Computed values

At the rev-vdW-DF2 level, AlH(CH3)I* dissociation to AlH(CH3)* + I* on the (110) face of the γ phase of TiAl, Al-terminated shows a Al-I distance in the transition state (breaking bond) of 3.35 Å, a magnitude of the transition state's imaginary frequency (rigid slab) of 27 cm-1, a net Bader charge on the adsorbate in the transition state of -1.17 e and a zero-point correction to the forward barrier of -0.01 eV.

At the rev-vdW-DF2 level, the decomposition of chemisorbed or physisorbed AlBr2I to surface-bound AlBr2 and I on Al/Sc-terminated Al3Sc(111) (remark: the saddle has no imaginary mode on a rigid slab) shows a Al-I distance in the transition state (breaking bond) of 2.97 Å, a net Bader charge on the adsorbate in the transition state of -0.92 e and a zero-point correction to the forward barrier of -0.01 eV.

According to rev-vdW-DF2, Al(acac)I* → Al(acac)* + I* on the Al/Ni-terminated NiAl(110) surface (acac: acetylacetonate) (remark: the saddle has no imaginary mode on a rigid slab; an earlier saddle may be higher) has a Al-I distance in the transition state (breaking bond) of 3.81 Å, a net Bader charge on the adsorbate in the transition state of 0.45 e and a zero-point correction to the forward barrier of 0.00 eV.

At the rev-vdW-DF2 level, the surface reaction AlI* ⟶ Al* + I* on the Al/Rh-terminated RhAl(110) slab shows a Al-I distance in the transition state (breaking bond) of 2.74 Å, a magnitude of the transition state's imaginary frequency (rigid slab) of 35 cm-1, a net Bader charge on the adsorbate in the transition state of 0.71 e and a zero-point correction to the forward barrier of -0.01 eV.

According to rev-vdW-DF2, the reaction AlFI* → AlF* + I* on Al/Co-terminated CoAl(110) has a Al-I distance in the transition state (breaking bond) of 4.28 Å, a magnitude of the transition state's imaginary frequency (rigid slab) of 47 cm-1, a net Bader charge on the adsorbate in the transition state of 0.41 e and a zero-point correction to the forward barrier of -0.01 eV.